## Rb2CuVO4 (space group Cmc21)
r2SCAN meta-GGA results
density: 4.20 g/cm³
energy above competing phases: 60 meV/atom
cohesive energy: 4.71 eV/atom

## tetragonal BaFe2GeSe6 (space group No. 90)
r2SCAN+rVV10 results
density: 4.58 g/cm³
energy above competing phases: 24 meV/atom
cohesive energy: 4.01 eV/atom

## tetragonal F2Hg (space group No. 136)
r2SCAN meta-GGA results
density: 7.91 g/cm³
energy above competing phases: 50 meV/atom
cohesive energy: 2.30 eV/atom
measured: F2Hg (Fm-3m): cohesive energy = 2.25 eV per atom (heats of formation)

## rhombohedral AlGaPt (space group No. 166)
r2SCAN meta-GGA results
density: 9.37 g/cm³
energy above competing phases: 14 meV/atom
cohesive energy: 4.83 eV/atom
states at Fermi level: 0.36 per eV per atom

## tetragonal Ni4Si7Ti4 (space group No. 139)
r2SCAN meta-GGA results
density: 5.39 g/cm³
energy above competing phases: -12 meV/atom
cohesive energy: 5.39 eV/atom
states at Fermi level: 0.51 per eV per atom

## monoclinic O3PbTi (space group No. 13)
r2SCAN meta-GGA results
density: 5.90 g/cm³
energy above competing phases: 52 meV/atom
cohesive energy: 5.70 eV/atom
measured: O3PbTi (perovskite, P4mm): density = 8.014 g/cm³ (from unit-cell volume)

## Ir2Au3 (space group P2/m)
r2SCAN meta-GGA results
density: 20.02 g/cm³
energy above competing phases: 40 meV/atom
cohesive energy: 4.86 eV/atom
states at Fermi level: 0.52 per eV per atom

## triclinic GaSi (space group No. 2)
r2SCAN meta-GGA results
density: 4.10 g/cm³
energy above competing phases: 23 meV/atom
cohesive energy: 3.73 eV/atom
states at Fermi level: 0.09 per eV per atom

## V3CoGaN (space group P213)
r2SCAN meta-GGA results
density: 7.30 g/cm³
cohesive energy: 5.11 eV/atom
states at Fermi level: 0.547 per eV per atom

## Mg2Cr5C3 (space group Pm)
r2SCAN meta-GGA results
density: 4.94 g/cm³
energy above competing phases: 51 meV/atom
cohesive energy: 4.32 eV/atom
states at Fermi level: 0.44 per eV per atom

## tetragonal Mn2V (space group No. 139)
r2SCAN meta-GGA results
density: 6.37 g/cm³
energy above competing phases: -12 meV/atom
cohesive energy: 3.87 eV/atom
states at Fermi level: 0.48 per eV per atom

## trigonal CrGa4N4V7 (space group No. 164)
r2SCAN meta-GGA results
density: 6.65 g/cm³
energy above competing phases: 25 meV/atom
cohesive energy: 4.98 eV/atom
states at Fermi level: 0.59 per eV per atom

## orthorhombic NiSe5Zr (space group No. 31)
HSE06+D3 results
density: 6.19 g/cm³

## orthorhombic Au3P2Y (space group No. 63)
r2SCAN+rVV10 results
density: 9.94 g/cm³
energy above competing phases: 92 meV/atom
cohesive energy: 4.39 eV/atom
states at Fermi level: 0.17 per eV per atom

## tetragonal MgNi3Pd4 (space group No. 123)
r2SCAN meta-GGA results
density: 9.66 g/cm³
cohesive energy: 4.21 eV/atom
states at Fermi level: 0.893 per eV per atom

## CuFeRu2O6 (space group C2/m)
r2SCAN+U results
density: 6.23 g/cm³
energy above competing phases: 57 meV/atom

## monoclinic Nb2Se5Ta (space group No. 11), no spin
r2SCAN+rVV10 results
density: 7.53 g/cm³
cohesive energy: 5.42 eV/atom
states at Fermi level: 0.73 per eV per atom

## Li2Hf2IrPtAlSn (space group I212121)
r2SCAN meta-GGA results
density: 11.68 g/cm³
energy above competing phases: -1 meV/atom
cohesive energy: 5.34 eV/atom

## tetragonal AuGaS4Sr2 (space group No. 131), no spin
r2SCAN meta-GGA results
density: 4.47 g/cm³
cohesive energy: 4.20 eV/atom

## PtAu2CrO6 (space group Cccm)
r2SCAN+U results
density: 10.50 g/cm³
energy above competing phases: 40 meV/atom
states at Fermi level: 0.19 per eV per atom

## cubic Cd2O7Ru2 (space group No. 227)
r2SCAN meta-GGA results
density: 6.88 g/cm³
cohesive energy: 4.36 eV/atom

## hexagonal CuMoRh2 (space group No. 194)
r2SCAN meta-GGA results
density: 11.00 g/cm³
energy above competing phases: 152 meV/atom
cohesive energy: 5.14 eV/atom
states at Fermi level: 0.76 per eV per atom

## Ga2RuO6 (space group P21/c)
r2SCAN meta-GGA results
density: 5.77 g/cm³
energy above competing phases: 58 meV/atom
cohesive energy: 4.73 eV/atom

## trigonal AgS3Ta (space group No. 144)
r2SCAN meta-GGA results
density: 5.89 g/cm³
energy above competing phases: -10 meV/atom
cohesive energy: 4.72 eV/atom
measured: AgS3Ta (phase not stated): density = 6.82 g/cm³ (orthorhombic, layered)

## orthorhombic CuHfO5Sn (space group No. 36)
r2SCAN+rVV10 results
density: 7.87 g/cm³
energy above competing phases: 105 meV/atom
cohesive energy: 5.84 eV/atom

## orthorhombic C2N4Zr (space group No. 60)
r2SCAN+rVV10 results
density: 2.74 g/cm³
energy above competing phases: 76 meV/atom
cohesive energy: 6.40 eV/atom

## triclinic AlS3SeV (space group No. 2)
r2SCAN+rVV10 results
density: 3.20 g/cm³
energy above competing phases: 120 meV/atom
cohesive energy: 4.36 eV/atom

## trigonal MgSi3 (space group No. 147)
r2SCAN meta-GGA results
density: 2.19 g/cm³
energy above competing phases: 109 meV/atom
cohesive energy: 3.90 eV/atom

## tetragonal AgAu2Ga (space group No. 82)
GGA-PBEsol results
density: 13.93 g/cm³
states at Fermi level: 0.33 per eV per atom

## tetragonal CMo4 (space group No. 123)
r2SCAN meta-GGA results
density: 9.49 g/cm³
energy above competing phases: 198 meV/atom
cohesive energy: 5.91 eV/atom
states at Fermi level: 0.85 per eV per atom

## hexagonal Ni3P4W (space group No. 194)
r2SCAN+rVV10 results
density: 7.86 g/cm³
energy above competing phases: 41 meV/atom
cohesive energy: 5.13 eV/atom
states at Fermi level: 0.26 per eV per atom

## Ru3S5F2 (space group P21/c)
r2SCAN+rVV10 results
density: 5.64 g/cm³
energy above competing phases: 75 meV/atom
cohesive energy: 4.69 eV/atom
states at Fermi level: 0.15 per eV per atom